r²SCAN predicts that ScTiSnN [P-3m1] has an elastic stiffness constant C11 of 247 GPa, an elastic stiffness constant C12 of 80.4 GPa, an elastic stiffness constant C13 of 66.5 GPa, an elastic stiffness constant C33 of 262 GPa, an elastic stiffness constant C44 of 83.4 GPa and an elastic stiffness constant C14 of -3.9 GPa.
r²SCAN gives CuAu5Ge [C2/c] a Bader volume averaged over Cu sites of 11.7 Å^3, a Bader volume averaged over Au sites of 19.3 Å^3 and a Bader volume averaged over Ge sites of 13.8 Å^3.
r²SCAN+U shifted to the HSE06 gap gives monoclinic MgNiP4O12 [C2/c, No. 15] a RI (long-wavelength limit) of 1.61, a high-frequency dielectric constant of 2.60, a 589 nm refractive index of 1.62, a double refraction at long wavelengths of 0.025, a refractive-index anisotropy at 589 nm of 0.026 and an Abbe no. of 78.
r²SCAN gives tetragonal Zr3Mn [P4/mmm, No. 123] an absorption cross section per unit volume of a small sphere in water from 400 to 700 nm of 16 μm²/μm³ and an absorption cross section per unit volume of a small sphere in water from 700 to 1350 nm of 4.0 μm²/μm³.
r²SCAN+rVV10 shifted to the HSE06 gap gives K2TeI2Cl4 [I4/m] a refractive index perpendicular to the c axis at 589 nm of 2.14 and a refractive index at 589 nm for light polarized along c of 2.91.
r²SCAN shifted to the HSE06 gap predicts that trigonal Ba3Ce2PuO9 [P-3m1, No. 164] has an energy at which direct absorption first reaches 1 per micrometre of 3.04 eV, a calculated E_onset − Eg of 0.04 eV, an energy at which direct absorption first reaches 10 per micrometre of 3.62 eV, a direct absorption coefficient at 589 nm of 0.00 per μm and an ideal PCE at 0.5 μm absorber thickness (direct transitions only) of 2.0 %.
r²SCAN gives tetragonal Ti2Pt9Zn [P4/mmm, No. 123] a Ti 3d contribution to N(EF) in states per eV per Ti atom of 0.17, a Pt 5d contribution to N(EF) in states per eV per Pt atom of 0.64 and a Zn 3d contribution to N(EF) in states per eV per Zn atom of 0.003.
r²SCAN gives monoclinic Sc2W2Si2C [C2/m, No. 12] a CIE L* of 75, a color coordinate a* of -1, a b* of 0.00 and a CIE 1976 a,b chroma of 1.
r²SCAN gives monoclinic YAg2BiS4 [P2/m, No. 10] a cell volume per atom of 22 Å3/atom.
r²SCAN+rVV10 gives monoclinic Tl4TiSe4 [P21/c, No. 14] a DOS-weighted average of E − E_VBM over occupied Se 4p states of -1.55 eV.
r²SCAN predicts that orthorhombic KHgP3O9 [P212121, No. 19] has an average QTAIM charge of K of 0.90 e, an average QTAIM charge of Hg of 1.30 e, an average QTAIM charge of P of 3.85 e and an average QTAIM charge of O of -1.53 e.
r²SCAN gives Ba2MgAu4Al3 [P-4m2] an unscreened Drude plasma frequency ħω_p of 4.14 eV, a lowest of the three principal unscreened plasma energies of 3.56 eV, a lowest-energy plasmon of 8.15 eV, a −Re(ε)/Im(ε) at a wavelength of 633 nm of 0.58, a total solar absorptance of an opaque surface of 33 % and a visible transmittance T_vis at a film thickness of 10 nm of 29 %.
r²SCAN+rVV10 gives monoclinic C6H20N2O8P2 [P21/c, No. 14] a hole effective mass along [010] of 3.1 m₀, a mh* at 24° from [101] of 20 m₀ and a mh* at 11° from [10−1] of 32 m₀.
r²SCAN predicts that orthorhombic CaCoGa2 [Cmcm, No. 63] has an unscreened plasma frequency of 3.59 eV, a root-mean-square Fermi velocity of 3.57 ×10⁵ m/s, a ρλ of 15.2 ×10⁻¹⁶ Ω m², a lowest free-carrier plasma energy of 1.98 eV, a ħω_p (max) of 4.50 eV and a product of bulk resistivity and mean free path (ρ0λ) along the optimal axis of 9.99 ×10⁻¹⁶ Ω m².
r²SCAN gives cubic CrAsSe [P213, No. 198] an average QTAIM charge of Cr of 1.12 e, an average QTAIM charge of As of -0.42 e and an average QTAIM charge of Se of -0.70 e.
r²SCAN gives orthorhombic Sc5Co5Ga [Cmcm, No. 63] a scandium 3d occupation number per atom of 1.8, a band center ε_3d − EF of occupied Sc states of -1.88 eV, a cobalt 3d occupation number per atom of 7.9, a band center ε_3d − EF of occupied Co states of -2.11 eV, a gallium 4s occupation number per atom of 1.3 and a band center ε_4s − EF of occupied Ga states of -7.11 eV.